DFT results

AM05 run on tetragonal Li2CsCl3 [#115], at the lattice parameters of CsLi2Br3 finished: average electron effective mass = 0.46 mₑ
PET-MAD-S 1.6 (machine-learned potential) run on orthorhombic IrMo3Ta4 [#47], biaxially strained by +0.8% in the (001) plane finished: average volume per atom = 17 Å³/atom
EAM (force field) run on hexagonal NiPtCo4 [#187] (remark: without LO-TO splitting) finished: top zone-centre optical mode = 313 cm-1
DFT (r2SCAN) run on Pb2TiSiO6 [P4/mmm] finished: heat of formation = -2.3 eV per atom